compound  method  remark  result
individual O atom on the (100) surface of Ag  transition-state theory on r2SCAN+rVV10  this method missed its lab check on barriers  adatom hop rate per path along the easy diffusion direction at 25 °C 0.0018 s⁻¹; adatom hop rate per path along the easy diffusion direction at 100 °C 2.2 s⁻¹; adatom hop rate per path along the easy diffusion direction at 250 °C 7400 s⁻¹; adatom hop rate per path along the easy diffusion direction at 400 °C 660000 s⁻¹
a single C adatom on Ir(100)  transition-state theory on RPBE with r2SCAN+rVV10's prefactor  the same calculation in r2SCAN+rVV10 missed its lab check on barriers  adatom hop rate per path along the easy diffusion direction at 25 °C 0.00079 s⁻¹; adatom hop rate per path along the easy diffusion direction at 100 °C 1.3 s⁻¹; adatom hop rate per path along the easy diffusion direction at 250 °C 5700 s⁻¹; adatom hop rate per path along the easy diffusion direction at 400 °C 600000 s⁻¹
one Zn adatom on the clean monoclinic HfO₂(1̄11) surface  transition-state theory on rev-vdW-DF2 with r2SCAN+rVV10's prefactor  the same calculation in r2SCAN+rVV10 missed its lab check on barriers; the search for paths was incomplete; only a scale, as the barrier is under 3 kT  adatom hop rate per path along the easy diffusion direction at 100 °C 1.5e+12 s⁻¹; adatom hop rate per path along the easy diffusion direction at 250 °C 3.4e+12 s⁻¹; adatom hop rate per path along the easy diffusion direction at 400 °C 5.4e+12 s⁻¹
a single Si adatom on Au(100)  transition-state theory on r2SCAN+rVV10  this method missed its lab check on barriers  adatom hop rate per path along the easy diffusion direction at 25 °C 5.5e-06 s⁻¹; adatom hop rate per path along the easy diffusion direction at 100 °C 0.022 s⁻¹; adatom hop rate per path along the easy diffusion direction at 250 °C 290 s⁻¹; adatom hop rate per path along the easy diffusion direction at 400 °C 55000 s⁻¹